Calculated properties

Co2GaAl2 [P3m1], Cu substituting for Al (6-fold site), 1 in 12 / GGA-PBEsol / unit cell dimension a 3.975 Å / lattice constant c 4.819 Å / mean distance between the dopant and its 6 nearest neighbours 2.397 Å / volume change per atom -0.427 %
lanthanum yttrium oxide La$_{5}$YO$_{9}$ [#146], phosphorus incorporated on the oxygen sublattice (site 2 of 5), substitution level 1/18 / GGA-PBE / unit cell dimension a 6.885 Å / lattice constant c 18.50 Å / mean distance between the dopant and its 4 nearest neighbours 2.742 Å / volume change per atom 4.587 %